Calculated properties

Sr2ZrTiO6 (space group Fm-3m) / HSE06 (remark: doubtful: it includes the strain energy of another functional's geometry) / SrTiO3–SrZrO3 mixing energy (Pm-3m endmembers as reference): 0.108 meV atom⁻¹
(010)-oriented CoNiSi2 surface (space group Pmc21), 11.5 Å thick / r²SCAN / work function Φ: 4.2 eV
In4GaP5 (space group R3m) / PBE / hole effective mass (harmonic mean over directions): 0.127 m0
(001)-oriented platinum surface (space group Fm-3m), 21.8 Å thick / PBE / work function Φ: 5.6 eV [measured: Pt (Fm-3m): work function 5.32 eV (Richardson plot, thermionic emission)]